DFT results

When the neutral V_Nb defect in Ir₂Nb₂Pr in I4/mmm is calculated with r2SCAN (remark: 4f moments left out), the ΔM_tot per vacancy is 0.00 μB. We ran r2SCAN on the neutral V_Zn defect in Cd₂Se₃TeZn₂ in C2 and found that its ΔM_tot per vacancy is 1.05 μB. When the neutral v_C defect in C₃Hf₂V₂ in R-3m is calculated with r2SCAN, the ΔM_tot per vacancy is 0.00 μB. When the neutral V_O defect in C3S (Ca₃SiO₅) in P6₃mc is calculated with r2SCAN, the ΔM_tot per vacancy is 0.00 μB. When a neutral O vacancy in spinel MnFe2O4 in Fd-3m is calculated with r²SCAN+U, the ΔM_tot per vacancy is -2 μB. When a neutral Te vacancy in LiBiGe3Te5 in R3m is calculated with r2SCAN, the ΔM_tot per vacancy is 0.00 μB. We ran r²SCAN+rVV10 on the neutral V_Se defect in CdMg₂Se₃ in Cc and found that its ΔM_tot per vacancy is 0.00 μB. We ran r2SCAN on the neutral v_N defect in Mg₂N₃V in Cc and found that its ΔM_tot per vacancy is 1 μB. We ran r2SCAN on the neutral V_Zn defect in ordered Cd₀.₈Zn₀.₂Te in R3m and found that its ΔM_tot per vacancy is 0.00 μB. We ran r2SCAN on the neutral V_Sn defect in fluorite-type PtSn₂ and found that its ΔM_tot per vacancy is 0.00 μB. We ran r2SCAN on the neutral V_O defect in rutile-type iridium dioxide and found that its ΔM_tot per vacancy is 0.00 μB. We ran r2SCAN on the neutral V_Cu defect in AgCu₂Y₆ in Immm and found that its ΔM_tot per vacancy is 0.16 μB.